Relaxed structures from a DFT study of perovskite SrZrO3 with 1 Nb for Zr and 1 N for O in 8 formula units; lowest arrangement found, stress-free

They can include metastable forms, forms that only their symmetry keeps from distorting, and reference structures, such as a clean host or a free molecule. Many lattices were held, and may come from another functional. Learned potentials proposed many of the starting structures, and made any amorphous part.

A crystal, started in the perovskite structure (1 N, 1 Nb, 23 O, 8 Sr and 7 Zr atoms), relaxed in PBEsol with the lattice free:
40
Lattice="8.1506 -0.0302 -0.0007 -0.0301 8.2104 -0.0009 -0.0007 -0.0009 8.1331" pbc="T T T"
O 8.115 1.752 1.62
O 6.359 4.108 1.642
O 2.301 0.002 1.676
O 4.015 5.871 1.669
Zr 1.998 2.069 1.979
Zr 6.08 2.058 1.995
Zr 1.982 6.166 1.973
Zr 6.06 6.155 1.993
O 5.793 -0.001 2.318
O 4.037 2.357 2.345
O 1.69 4.123 2.272
O 8.102 6.452 2.308
Sr 3.917 0.169 4.027
O 1.732 1.705 4.006
O 6.514 2.279 4.023
Sr 8.049 4.26 4.04
O 5.828 5.75 4.024
Sr 7.987 0.083 4.051
Sr 3.84 4.219 4.053
O 2.328 6.345 4.055
O 5.817 -0.019 5.719
O 4.038 2.311 5.68
O 1.722 4.125 5.74
O -0.024 6.375 5.745
Zr 1.991 2.108 6.043
Zr 6.07 2.047 6.052
Zr 6.057 6.145 6.05
Nb 2.007 6.304 6.067
O 3.971 5.864 6.348
N 2.206 8.134 6.302
O 8.105 1.772 6.416
O 6.305 4.097 6.398
O 1.629 5.93 8.038
O 5.658 1.816 8.087
O 2.27 2.433 8.082
Sr 0.065 3.976 8.054
Sr 4.179 4.017 8.086
O 6.27 6.546 8.079
Sr 0.085 8.142 8.085
Sr 4.112 8.075 8.09

A crystal, started in the perovskite structure (1 N, 1 Nb, 23 O, 8 Sr and 7 Zr atoms), relaxed in r2SCAN+rVV10 with the lattice free:
40
Lattice="8.171 -0.0207 -0.0014 -0.0206 8.2307 -0.0003 -0.0014 -0.0003 8.1576" pbc="T T T"
O 8.137 1.766 1.637
O 2.306 0.004 1.7
O 6.379 4.126 1.656
O 4.032 5.893 1.685
Zr 2.004 2.077 1.986
Zr 6.097 2.073 2
Zr 1.994 6.184 1.981
Zr 6.082 6.175 1.997
O 5.81 0.006 2.31
O 4.05 2.364 2.343
O 1.701 4.135 2.266
O 8.13 6.476 2.3
Sr 3.936 0.161 4.032
O 1.737 1.73 4.019
O 6.517 2.291 4.034
O 5.853 5.788 4.035
Sr 8.016 0.088 4.059
Sr 3.867 4.23 4.067
Sr 8.081 4.269 4.054
O 2.328 6.357 4.067
O 5.839 -0.011 5.743
O 4.05 2.316 5.707
O 1.736 4.134 5.775
O -0.016 6.386 5.772
Zr 1.997 2.116 6.062
Zr 6.087 2.061 6.069
Zr 6.078 6.168 6.068
Nb 2.017 6.329 6.087
N 2.215 8.152 6.313
O 8.126 1.793 6.426
O 6.32 4.116 6.403
O 3.988 5.887 6.355
O 5.689 1.83 8.111
O 2.279 2.419 8.108
Sr 0.065 4.002 8.076
Sr 4.175 4.04 8.106
O 1.656 5.949 8.063
O 6.29 6.556 8.102
Sr 4.127 8.115 8.121
Sr 0.075 8.169 8.114

A crystal, started in the perovskite structure (1 N, 1 Nb, 23 O, 8 Sr and 7 Zr atoms), relaxed in LDA with the lattice free:
40
Lattice="8.0846 -0.0336 -0.0015 -0.0336 8.1402 -0.0008 -0.0015 -0.0008 8.0637" pbc="T T T"
O 2.293 0.003 1.65
O 8.048 1.722 1.594
O 6.317 4.068 1.615
O 3.98 5.808 1.641
Zr 6.03 2.035 1.977
Zr 1.981 2.051 1.961
Zr 1.963 6.113 1.956
Zr 6.009 6.098 1.975
O 5.735 -0.006 2.311
O 4.003 2.345 2.336
O 1.662 4.088 2.266
O 8.034 6.405 2.3
Sr 7.911 0.084 4.016
Sr 3.876 0.176 3.991
O 1.711 1.68 3.972
O 6.477 2.259 3.989
Sr 3.794 4.187 4.015
Sr 7.974 4.228 4.005
O 5.773 5.677 3.989
O 2.321 6.298 4.019
O 4.003 2.306 5.62
O 5.757 -0.021 5.655
O 1.696 4.099 5.682
O -0.027 6.332 5.683
Zr 6.019 2.026 5.999
Zr 1.973 2.085 5.994
Zr 6.004 6.088 5.997
Nb 1.986 6.241 6.014
O 3.936 5.801 6.305
N 2.197 8.068 6.26
O 8.037 1.744 6.374
O 6.264 4.059 6.357
O 5.594 1.791 8.018
O 2.251 2.437 8.014
Sr 0.07 3.929 7.988
Sr 4.157 3.974 8.016
O 1.596 5.876 7.969
O 6.222 6.503 8.01
Sr 4.082 7.988 8.019
Sr 0.091 8.063 8.017
